Calculated properties

GaAl2 in P-3m1, (0001)-plane biaxial strain: -2.4% by BLYP (remark: doubtful: the k-mesh, or the interpolation on it, may be too coarse) -> average volume per atom 19.0 Å³ per atom
Zr4O7Te in Pmm2 by PW91 (remark: doubtful: it includes the strain energy of another functional's geometry) -> enthalpy of formation -3.07 eV/atom
B2NAs in R3m, on the lattice of B2NP by SCAN -> mean density of states in a window of roughly ±0.2 eV centred on EF 0.053 states/eV per atom
ordered Cd0.25Zn0.75Te in P-43m by rev-vdW-DF2 -> harmonic mean of the directional hole effective masses 0.158 m₀
β-cristobalite SiO2 in I-42d, +0.5% biaxial strain in the (001) plane by GW (G0W0 from PBE) -> computed Eg 8.82 eV; vs measured: unstrained SiO2 (phase not stated): band gap 9.0 eV (indirect)
NaGeI3 in P21/m by DFT (LDA) -> computed Eg 2.18 eV
LiRh in P-6m2 by DFT (PBE) (remark: doubtful) -> mean Fermi velocity ⟨vF⟩ 3.379 10⁵ m/s, c-axis Drude plasma frequency 0.714 eV
NbMo3S7Se in Pm, (001)-plane biaxial strain: +3% by r²SCAN+D3(BJ) -> distance from molybdenum to the furthest atom in its first coordination sphere 2.556 Å, out-of-plane strain ε⊥ for the (001) orientation -0.939 %
NaLaHf2O6 in I-42m by DFT (r2SCAN) -> unit-cell edge length a 5.654 Å, unit-cell edge length c 8.240 Å, density 7.753 g cm⁻³, mean nearest-neighbour (NN) spacing 2.159 Å, minimum first-shell coordination distance d_min of O 2.060 Å, distance from oxygen to the furthest atom in its first coordination sphere 2.066 Å
ordered AlP0.8Sb0.2 in Imm2 by PET-MAD-S 1.6 (machine-learned potential) -> enthalpy of formation -0.60 eV/atom
hexagonal H4NF by DFT (PBE) -> electron effective mass 0.63 m₀
KAlO2 in Fd-3m by DFT (LDA) -> average high-frequency dielectric constant 2.672